Calculated properties

bare Cu(111) surface, Fe atom (in C4FeO4; bonded to 4 C, and to 3 Cu of the surface) of reacted Fe(CO)5 (split into C4FeO4 (on Cu) and CO (on Cu)), θ = 1.14 nm⁻²
functional: PBEsol ΔSCF on r2SCAN+rVV10 geometries
remark: not checked against measurements; other products may be lower; less sure for a transition metal in a compound
ΔEB(Fe 2p3/2) relative to Fe bound to 5 C in Fe(CO)5(g), with the adsorbate-free work function φ added to the Fermi-referenced EB: -3.27 eV